Computed values

Task: estimate the r²SCAN result for VBe16Sn7Ge8As32 (space group P-4).
Answer: bulk modulus 72 GPa

Task: estimate the RPBE result for tetragonal Cu3AsTe4 (space group I-42m) (remark: relaxed again to a volume 9% larger than its try's).
Answer: adsorption energy of CO by RPBE -0.59 eV

Q: What does r2SCAN+rVV10 give for interstitial F in Zn2TeSe (space group R3m) (remark: may include the filling of a band)?
A: The binding energy of one added F atom is 2.07 eV.

Q: What does r²SCAN give for ScPt12B6 (space group Cmc21)?
A: The density is 15.76 g/cm³, the energy above competing phases is 84 meV/atom, the cohesive energy is 6.12 eV/atom and the states at Fermi level is 0.29 per eV per atom.

Q: What does HSE give for monoclinic LiGe2Te3 (space group C2/m)?
A: The calculated least direct gap is 1.34 eV and the calculated band gap with spin-orbit coupling is 0.80 eV.

Q: What does r²SCAN give for the orthorhombic Ni2O5P(001) surface (space group Pnma)?
A: The surface energy is 0.90 J/m2.

Task: estimate the HSE result for MgCd2ZnTe4 (space group I-4).
Answer: calculated band gap 2.14 eV

Q: What does HSE give for rhombohedral Al2CaAs2O7 (space group R32)?
A: The calculated least direct gap is 5.66 eV and the calculated band gap with spin-orbit coupling is 5.53 eV.

Q: What does r²SCAN give for Ta2Tc (space group I4/mmm)?
A: The shear modulus is 126 GPa and the Young's modulus is 324 GPa.

Task: estimate the RPA, on RPBE's structures result for the tetragonal SnPd6Sc(101) surface (space group P4/mmm).
Answer: adsorption energy of OH in the RPA -1.28 eV

Q: What does r²SCAN give for the trigonal Ca2BaO3(10-12) surface (space group P-3m1) (remark: with the H2O split)?
A: The adsorption energy of H2O is -1.77 eV.

Task: estimate the the study of adsorption in HSE06+D4 (starting from r2SCAN's structures) result for the CuPt-ordered GaInP2(11-20) surface (space group R3m).
Answer: adsorption energy of CO by HSE06+D4 -0.42 eV

Q: What does r2SCAN+rVV10 give for the tetragonal In2AgAsTe2(001) surface (space group I-4m2) (alternative termination) (remark: may be polar)?
A: The surface energy is 0.90 J/m2.

Q: What does r²SCAN give for trigonal Ni8PbTl7Na8F48 (space group P3) (remark: the magnetic order is undecided)?
A: The largest atomic moment is 1.80 μB, the magnetisation is 0.01 T and the lead of parallel spins over the best other order is 0.0 meV per magnetic atom.

Task: estimate the RPBE result for the hexagonal Co2Si(11-21) surface (space group P-62m) (slab: large).
Answer: adsorption energy of O by RPBE -0.317 eV

Q: What does r2SCAN+rVV10 give for orthorhombic Cd4SeS3 (space group Pmn21)?
A: The hole mass in the heaviest direction is 1.49 mₑ, the holes' distance to the next band at their edge is 0.01 eV, the holes' least distance to the next band, among the states near their edge is 0.00 eV and the distance from the holes' edge to the other spin's is 0.00 eV.